Calculated properties

Q: What does r2SCAN with HSE06 band edges give for H on P's site in InAlP2 [P-4m2] (in the growth that favours it most, with chemical potentials relative to the elements of -0.71 eV for H and -0.76 eV for P) (remark: not checked against measurements)?
A: The formation energy at the VBM for charge state +2 is 1.46 eV, the formation energy at the VBM for charge state +1 is 2.29 eV, the formation energy at the VBM for charge state 0 is 2.93 eV, the formation energy at the VBM for charge state -1 is 4.62 eV, the formation energy at the VBM for charge state -2 is 6.66 eV and the formation energy (EF = Eg/2) is 2.93 eV.